DFT results

Compound	Space group	System	Theory	Remark	Result
Sc4Zn	I4/mmm	(101) face, film thickness 12.7 Å	r2SCAN meta-GGA	-	work function 3.1 eV
CoNiCuAl2	P3m1	-	r2SCAN meta-GGA	-	formation energy -0.2 eV per atom
InCrS3	-	neutral indium-site vacancy in a sheet, 20 atoms/cell	r2SCAN meta-GGA	doubtful	net spin moment of the cell 9 μB; largest spin moment on one atom 2.903 μB
Te4O9	R-3	tellurium-site iridium (6-fold site), 1 out of 16	rVV10	-	computed widest gap near the Fermi level 0.663 eV; computed gap between filled and empty levels 0.586 eV